silicon dangling bond backed by one germanium, one oxygen and one silicon atom near the interface of HfO$_2$/SiO$_2$ on Si$_{0.75}$Ge$_{0.25}$(001) strained to the silicon lattice, 0.6 Å into the Si0.75Ge0.25 from interface 1, the upper (001) face of Si0.75Ge0.25 against SiO2, total charge +1, reaction: Si-H → H in one of that atom's back bonds by r²SCAN (remark: one path at one site in one model; the same calculation in HSE06 missed its lab check) => energy of the transition state relative to the neutral passivated site alone and a hole at the valence-band edge of Si$_{0.75}$Ge$_{0.25}$ 2.19 eV
gallium nitride (GaN), tantalum interstitial defect ($\mathrm{Ta_{i}}$), M$_{tot}$ = 1 μ_B at q = +4, M$_{tot}$ = 0 μ_B at q = +3, metastable state at q = +3 by r²SCAN (remark: the same atoms are lower as another defect; such values missed their lab check) => 0 K emission peak width (FWHM) for capture of a CBM electron by the +4 charge state 0.32 eV
TiO$_2$ (anatase, 12 f.u.) with Ti partially replaced by 2 Zn and 4 Sb, most stable configuration found, fully relaxed cell by GGA-PBEsol (remark: the same calculation in r2SCAN+rVV10 missed its lab check; these methods wrongly put other TiO2 phases below rutile) => relative energy (rutile = 0) 62.7 meV per formula unit
V_O at the 180° domain wall parallel to (010) in the polar orthorhombic Pca2₁ phase of HfO$_2$, with the tetragonal pattern reversed and the polar layers in register, which is locally Pbca, at -2% biaxial strain across the polar axis, charge 0, defect at (0.25, 0.75, 0.25) of the non-polar parent's cell, 3-fold O site, one defect per 52 Å² of wall, wall moving with oxygen crossing the cation plane by HSE06 on r²SCAN+rVV10 geometries (remark: not checked against measurements) => energy barrier for the DW to step through the point defect, easy direction of motion 0.715 eV, migration barrier for the domain-wall step through the defect, harder direction 0.786 eV, ΔE$_{barrier}$ for the DW to pass the defect, overall, easier direction 0.892 eV, ΔE$_{barrier}$ for the DW to pass the defect, overall, harder direction 0.910 eV, total barrier to moving the same area of domain wall with no defect present 0.831 eV
MoO$_2$Br adsorbate on Si-terminated Mo$_3$Si(110) bearing 11.8 O atoms nm⁻², periodic surface cell of 1.35 square nanometres by rev-vdW-DF2 (remark: this method missed its lab check on clean surfaces; the surface itself rearranges; the layer rearranges into a higher form than its reference, and a lower one may exist; the layer has a lower arrangement that the search missed; the clean surface was searched harder than the layer) => ΔE$_{ads}$ relative to the clean surface (positive = weaker adsorption) 0.56 eV
parallel bilayer of CdCl2 on GaSe in AbbA AbC stacking, stacking sequence read from the bottom up, capital letters denote anions, lattice-matched by strain by r²SCAN+rVV10 (remark: not checked against measurements) => energy measured from the AbbA BcA stacking sequence 59.55 meV per unit cell, van der Waals gap (distance between facing atomic planes) 3.808 Å, ΔV (top vacuum − bottom vacuum) 12.7 mV
bilayer of BiTeCl (Te-Bi-Cl from the bottom) in AbC AbC stacking, stacking listed bottom to top, anions in uppercase by HSE06 on r²SCAN+rVV10 geometries (remark: not checked against measurements) => calculated band-gap energy 1.45 eV
gallium phosphide (GaP), beryllium diffusing interstitially, path: the lowest for long-range travel, charge +2 by GGA-PBEsol (remark: not checked against measurements) => activation energy for migration 0.86 eV, migration volume (positive if pressure raises the barrier) -1.5 Å3, strain derivative of the migration barrier for biaxial strain in the (001) plane (tensile positive), minimum over orientations 3 meV/%, biaxial strain sensitivity of the activation energy for migration, (001) plane, tension positive, signed maximum over orientations 12 meV/%, lower limit over orientations of the slope of hopping barrier versus tensile strain, uniaxial loading along [110] -13 meV/%, largest (most positive) strain coefficient of the migration energy among orientations, under uniaxial tension along [110] 19 meV/%
H/diamond(111), reaction Cl(g) + H* → HCl(g) (abstraction by a radical) at a surface C atom, 0.88 nm² simulation cell by HSE06-D3(BJ)//r²SCAN+rVV10 (remark: not checked against measurements) => energy of reaction between isolated reactants and isolated products -0.10 eV
AlN(0001) slab with three F adatoms per four first-layer Al atoms, C atom (bonded to 3 H and N; C-N 1.45 Å; one of 6 alike) of intact adsorbed Hf(NMe2)4, 1.00 nm⁻² coverage by PBEsol ΔSCF on r²SCAN+rVV10 geometries (remark: its lab check passed, but had no case like this; the slab has an unscreened polarization field; partly dissociated, with a bond stretched by over 18%; the slab's own field lowers the top's lines by roughly 0.55 eV against the substrate's; a bond of the surface opens) => C 1s core-level binding energy (CLBE, from the surface's pre-adsorption vacuum level, aligned to one measured peak) 291.29 eV
TiTaN$_2$ (No. 141), O bound to the Ti vacancy by r²SCAN+rVV10 on rescaled r²SCAN geometries (remark: not checked against measurements; the real crystal is probably full of vacancies, unlike this ideal one) => common logarithm of the vacancy content per matrix atom that puts half of the O in O–vacancy complexes at 100 °C -12.7, common logarithm of the vacancy content per matrix atom that puts half of the O in O–vacancy complexes at 400 °C -7.5, common logarithm of the vacancy content per matrix atom that puts half of the O in O–vacancy complexes at 800 °C -5.0
the reaction Si2Cl6* → 2 SiCl3* on Si-terminated tetragonal MoSi2(112) precovered with 2.4 (CH3)3CN per nm², 1.65 nm² cell by rev-vdW-DF2 (remark: this method missed its lab check on clean surfaces' barriers; only an estimate, as no saddle converged) => activation barrier relative to the adsorbed reactant 1.50 eV, transition-state level on the energy profile, with the gas-phase reactant as zero 0.99 eV
initially clean ZrN(100) after O-for-N substitution at 2.4 nm⁻², removal of one surface atom as ZrO2(g), in-plane supercell area: 0.84 nm2 by RPBE//r²SCAN+rVV10 (remark: not checked against measurements; an upper bound) => lowest removal energy found among the sites, with any ligands supplied by the surface 8.13 eV
zinc-blende silicon carbide, iron incorporated on the silicon sublattice (FeSi), total spin moment of 2 μB in the +2 charge state and 1 μB in the +1 charge state by DD-r²SCAN (remark: the spin is unsure) => mass-weighted displacement ΔQ between charge states +2 and +1 0.47 amu^½ Å, maximum ionic displacement between the +2 and +1 charge states 0.03 Å
F-terminated Si(100)-(2×1) (one F per dimer atom), recoil ejection of SiF from the surface, SiF fragment given one common velocity, bound to the surface by 3 Si-Si bonds with its Si 1.51 Å lower than the top atom of the slab, 50° off the outward normal along a random unobstructed azimuth, 1.18 nm² lateral cell, 0 K by RPBE on r²SCAN geometries (remark: the same calculation in r2SCAN missed its lab check on differences between elements' cohesive energies) => unrelaxed binding energy of SiF (cost of removal as a neutral unit, all atoms fixed) 5.46 eV
[MoO(H$_3$SiO$_4$)(OH)$_2$(H$_2$O)$_2$] dissolved in water, distorted octahedral, doublet, ligand bound by 1 O, protonated at O ×3; ligand, in any protonation state: silicate by ωB97M-V/SMD//B3LYP-D4 with no outer waters => WBI between Mo and the ligand's donor O 0.58, Wiberg bond index for Mo–O(oxido) 1.86, lowest Mo–OH Wiberg bond index 0.71, largest Mo–hydroxide Wiberg bond order 0.75, minimum molybdenum–water Wiberg bond index 0.10, largest Mo–water Wiberg bond order 0.32
hydroxylated α-cristobalite SiO$_2$(101) (single silanols, 4.9 OH/nm²), band of the bend of OH bonded to Si (mixed with the Si-O stretch of OH bonded to Si; motion of the slab's own bonds; the higher in wavenumber of 2 such; one mode per cell) at the reacting site before the step O-MoOCl3* + H2O → O-MoOCl2(OH)* + HCl (earlier: MoOCl4 binds at O-H and loses Cl as HCl), slab model with a cell area of 1.6 nm² by r²SCAN+rVV10 (remark: such values missed their lab check in r2SCAN+rVV10) => harm. freq. 949 cm-1
the reaction acac* → CH3CCHC(CH3)O* + O* on Al/Ru-terminated RuAl(110), acac: acetylacetonate by harmonic transition-state theory on RPBE//rev-vdW-DF2 => decadic logarithm of the forward rate coefficient in s⁻¹ at 200 °C 7.8, decadic logarithm of the forward rate coefficient in s⁻¹ at 300 °C 8.8, decadic logarithm of the forward rate coefficient in s⁻¹ at 400 °C 9.5, common logarithm of the rate constant of the back reaction in s⁻¹ per site, at 300 °C and unit coverages 3.8
clean Ta(110) single-crystal surface, ordered monolayer of the alkyne C20H38 (R-C≡CH → RCC* + ½ H2, R = octadecyl), areal density 5.21 nm⁻², 2-molecule supercell by BEEF-vdW on rev-vdW-DF2 geometries (remark: not checked against measurements) => per-molecule reaction energy ΔE$_r$ (from the uncoated surface and gaseous reactant, ΔE$_r$ < 0 favorable) -4.62 eV, bare-surface work function Φ$_0$ 5.01 eV
diamond(111), with one H on each top C atom, band of the antisymmetric N-C stretch of CH3 bonded to N (mixed with the rock of CH3 bonded to N; 3 modes per cell) at the reacting site after the step C-H* + Hf(NMe2)4 → C-Hf(NMe2)3* + HNMe2, 0.9 nm² cell by rev-vdW-DF2 (remark: the product may have lower forms) => average length of the bonds undergoing the stretching vibration 1.455 Å
elementary step *Hf(NH$_3$)F$_2$ → *Hf(NH$_2$)(HF)F on the Hf/N-terminated (100) surface of HfN by rev-vdW-DF2 (remark: this method puts whole depositions too far uphill) => reaction energy at infinite separation of the adsorbed species 1.41 eV
gaseous TiCl4(NH3), name: amminetetrachlorotitanium by G0W0@ωB97X-D3(BJ)//ωB97X-D3(BJ) (remark: not checked against measurements) => binding energy of occupied level 1, counted from the highest, with levels of like energy grouped 11.1 eV, binding energy of occupied level 2, counted from the highest, with levels of like energy grouped 11.3 eV, binding energy of occupied level 3, counted from the highest, with levels of like energy grouped 11.5 eV, binding energy of occupied level 4, counted from the highest, with levels of like energy grouped 12.3 eV, binding energy of occupied level 5, counted from the highest, with levels of like energy grouped 12.6 eV, binding energy of occupied level 6, counted from the highest, with levels of like energy grouped 12.9 eV
H$_2$O* → OH* + H* on Ru(10-15) with 1.2 chd per nm², 1.69 nm² cell, chd: 1,3-cyclohexadiene by RPBE//rev-vdW-DF2 (remark: the clean surface's cell may differ in width) => transition-state destabilization relative to the clean surface, both energies referenced to the gas (positive = less stable) 0.25 eV
gas-phase dissociative ionization of the BBr$_3$–tetrahydrofuran complex to the THF radical cation, neutral BBr$_3$ and 2 electrons, thf: tetrahydrofuran by CCSD(T)//ωB97X-D3(BJ) (remark: not checked against measurements) => thermochemical threshold at 0 K 10.29 eV